With r²SCAN molecular dynamics, we obtain for the recoil ejection of Si from the surface of (111)-oriented Si slab with each top Si atom singly terminated by F (θ = 0° kick along the outward normal to Si, 13.01 eV, anchored by 4 Si-Si bonds, 2.36 Å below the highest atom, 1.15 nm² cell, 0 K, single trajectory) a magnetisation integrated within the Si's atomic spheres at t = 54.51 fs of 0.30 μB, a magnetisation integrated within the Si's atomic spheres at t = 66.34 fs of 0.40 μB, a magnetisation integrated within the Si's atomic spheres at t = 84.5 fs of 0.45 μB and a magnetisation integrated within the Si's atomic spheres at t = 110.65 fs of 0.51 μB.